Ta2V in I4/mmm, No. 139 / DFT-LDA / atomic volume 16 Å3/atom
RbCrF6 in R-3, No. 148, -3.6% biaxial strain in the (0001) plane / HSEsol / atomic volume 15 Å3/atom
Li2ZnGeTe4 in I-42m, No. 121 / PET-MAD-S 1.6 (machine-learned potential) / atomic volume 29 Å3/atom
GaAl3BAs5 in R3m, No. 160, -2.25% biaxial strain in the (0001) plane / PET-OMat-S (machine-learned potential) / atomic volume 21 Å3/atom
Cd2GeS4 in I-4 / DFT (PBEsol) / atomic volume 23 Å3/atom
CoAgTe4 in P2/m, No. 10, at 1 GPa / BLYP / atomic volume 28 Å3/atom
Na3AuO in Pm-3m, No. 221, +3% biaxial strain in the (001) plane / MACE-MPA-0 (machine-learned potential) / atomic volume 21 Å3/atom
Cs2RbNi3H9 in R-3m, No. 166 / r²SCAN+rVV10 / atomic volume 13 Å3/atom
VAlO2 in R-3m, No. 166 / DFT-LDA / atomic volume 10 Å3/atom
Ni3AgAu2In6 in R-3, No. 148 / HSE06 hybrid DFT / atomic volume 20 Å3/atom
Ba2HgS2Br2 in C2/m, No. 12 / HISS+SOC / atomic volume 39 Å3/atom
LuZrTi2P2 in I4mm, No. 107, +1.5% biaxial strain in the (001) plane / r2SCAN meta-GGA / atomic volume 17 Å3/atom
Cd2Mg2S3Se in Pmm2 / DFT (PBEsol) / atomic volume 24 Å3/atom
MgZnSn2As4 in I-4 / MACE-MPA-0 (machine-learned potential) / atomic volume 27 Å3/atom
PbCd5Te5S in R3 / SOGGA / atomic volume 33 Å3/atom
Ta4CoSi in I422, No. 97 / DFT (PBEsol) / atomic volume 15 Å3/atom
Zr2SnPtSe8 in P3m1, No. 156, +3% biaxial strain in the (0001) plane / r²SCAN+D3(BJ) / atomic volume 25 Å3/atom
HfNb2Ru3N6 in P312, No. 149 / r²SCAN-L / atomic volume 11 Å3/atom
LiTiRhPb in F-43m, No. 216 / r2SCAN meta-GGA / atomic volume 16 Å3/atom
SnSi3 in P-4m2, No. 115, -1.5% uniaxial strain along [100] / PET-MAD-S 1.6 (machine-learned potential) / atomic volume 23 Å3/atom
RbLi2InBr6 in R-3, No. 148 / r2SCAN meta-GGA / atomic volume 33 Å3/atom
CaSr3S4 in P4/mmm, No. 123 / DFT (PBEsol) / atomic volume 26 Å3/atom
TaTiMo2 in C2/m, No. 12 / BEEF-vdW / atomic volume 17 Å3/atom
Cs2RbInI4 in P2/m, No. 10 / DFT (PBEsol) / atomic volume 49 Å3/atom